DFT results

formula	space group	functional	remark	formation energy [eV/atom]
HfZrCTe	P6_3mc	r²SCAN	-	-1.03
TiGeN2O	Cc	r²SCAN	-	-1.32
Cs3RbS2	P-4m2	optPBE-vdW	-	-1.18
Zr2InSn	P4/mmm	r²SCAN	-	-0.44
CsGeP	P3m1	r²SCAN	-	-0.28
AgSeO3	P2_1/m	HSE	-	-0.34
Cd2Ga2S5	P-3m1	optB88-vdW	-	-0.73
YInSTe	R3m	rSCAN	doubtful: it includes the strain energy of another functional's geometry	-1.38
Ba2SeTe	P4/mmm	PET-OMat-S (machine-learned potential)	-	-1.89
CuAu2Zn	I-4m2	HSE	-	-0.17
Nb5MoC3N3	P3m1	GGA-PBEsol	-	-0.85
La2CuSi	Pmmm	optB88-vdW	-	-0.31
CsNaZn2P2	P4mm	r²SCAN	-	-0.49
TiMoCu	P4/nmm	AM05	doubtful: it includes the strain energy of another functional's geometry	-0.15
PdAg3	I4/mmm	PET-OMat-S (machine-learned potential)	-	-0.07
AuPd4In	P3m1	GGA-PBEsol	-	-0.08